DFT results

Cd2 S3 Se2 Zn3 (Imm2), +3% biaxial strain parallel to (010) by LDA → ΔE vs. the undeformed cell 14.87 meV atom⁻¹, average in-plane stress (tensile positive) 3.551 GPa
BeO (P42/mnm), +4.5% uniaxial strain along [100], other dimensions held by r²SCAN+D3(BJ) → ΔE vs. the undeformed cell 15.25 meV atom⁻¹, longitudinal stress in uniaxial tension (+) or compression (−) 15.10 GPa
Al1 In5 N3 P3 (P3m1), strained +3.6% in shear between [0001] and [1-100] by PET-OMat-S (machine-learned potential) → ΔE vs. the undeformed cell 2.443 meV atom⁻¹, shear stress τ 1.103 GPa
gamma-gallium(II) selenide (R3m), under uniaxial strain of -2% in the [1-100] direction by SevenNet-l3i5+D3(BJ) (machine-learned potential) → ΔE vs. the undeformed cell 2.113 meV atom⁻¹, longitudinal stress in uniaxial tension (+) or compression (−) -1.376 GPa